{"compound": "CaCr2VO6", "space_group": "Cmc21", "system": "temperature: 300", "method": "Boltzmann equation in PET-OMat, on a structure that the potential relaxed and DFT didn't", "share of the lattice thermal conductivity that is tunnelling between modes at 300 K by the Boltzmann equation in a learned potential [%]": 6.99, "share of the heat-carrying phonons' scattering that is by four-phonon collisions at 300 K by the Boltzmann equation in a learned potential [%]": 4.6, "free path beyond which half of the heat is carried at 300 K by the Boltzmann equation in a learned potential [nm]": 14.1, "lattice thermal conductivity along a at 300 K by the Boltzmann equation in a learned potential [W/(m K)]": 8.84, "lattice thermal conductivity along b at 300 K by the Boltzmann equation in a learned potential [W/(m K)]": 8.80, "lattice thermal conductivity along c at 300 K by the Boltzmann equation in a learned potential [W/(m K)]": 2.81}